First-principles data

formula  symmetry  theory  result
Cd₆S₄TeSe  Cm, #8  DFT-r2SCAN  average distance from Te to its 6 nearest neighbors 2.940 angstrom; average distance from Se to its 6 nearest neighbors 2.858 angstrom
Sn₂Ge₃Se₂Te₂S  Cm, #8  DFT-PBEsol  average distance from Te to its 6 nearest neighbors 3.044 angstrom; average distance from S to its 6 nearest neighbors 2.898 angstrom